Simulation summary

1. NaAlSnTe$_2$Se$_2$ [C2]: DFT-PBEsol bulk modulus B$_0$ 17 GPa
2. Sr$_2$YLaIr [P4/mmm]: PET-MAD-S 1.6 (machine-learned potential) bulk modulus B$_0$ 34 GPa
3. La$_2$Al$_2$TeSe$_3$ [Pm]: PET-OMAD-S (machine-learned potential) bulk modulus B$_0$ 54 GPa
4. YInF$_6$ [Fm$\bar{3}$m]: DFT-PBEsol bulk modulus B$_0$ 84 GPa
5. ZrTiNi2Ge4 [P4mm]: DFT-PBEsol bulk modulus B$_0$ 135 GPa
6. TaZn5 [P-62m]: DFT-PBEsol bulk modulus B$_0$ 122 GPa
7. RbNaIn$_2$Br$_4$ [P2/m]: DFT-PBEsol bulk modulus B$_0$ 19 GPa
8. MoWS6 [C2/m]: PET-MAD-S 1.6 (machine-learned potential) bulk modulus B$_0$ 91 GPa